Within rev-vdW-DF2, In_Tl in monoclinic TlTe (C2/c, #15) (substituted fraction x = 1/16) (remark: doubtful: it includes the strain energy of another functional's geometry) is found to have a substitution energy of 0.17 eV.
In_Al (next to 2 P and 2 Sb) in triclinic Al2Ga6P7Sb (P1, #1) (substituted fraction x = 1/4) was studied in r²SCAN+D4, where its substitution energy equals 0.81 eV.
Within MACE-MPA-0 (machine-learned potential), Y_Ag in tetragonal AgTi2 (I4/mmm, #139) (substituted fraction x = 1/9) is found to have a substitution energy of 1.12 eV.
Ta substituting for Al in ScAlO3 perovskite (Pnma) (1 in 8) was studied in optB88-vdW (remark: doubtful: it includes the strain energy of another functional's geometry), where its substitution energy equals 4.11 eV.
Zn_Ag in rhombohedral Al4GaAg2 (R-3m, #166) (substituted fraction x = 1/8) was studied in r²SCAN+SOC (remark: doubtful: it includes the strain energy of another functional's geometry), where its substitution energy equals 0.27 eV.
Within BEEF-vdW, Cd_Zn in hexagonal Zn3Pd2PtMg3 (P-62m, #189) (substituted fraction x = 1/9) (remark: doubtful: it includes the strain energy of another functional's geometry) is found to have a substitution energy of 0.18 eV.
Br_C in AlV2C MAX phase (P6_3/mmc, #194) (substituted fraction x = 1/8) was studied in vdW-DF3-opt2 (remark: doubtful: it includes the strain energy of another functional's geometry), where its substitution energy equals 5.43 eV.
Within GGA-PBEsol, Cl_S (site 1 of 6) in monoclinic Yb3LaS6 (P2_1/m, #11) (substituted fraction x = 1/24) is found to have a substitution energy of -1.85 eV.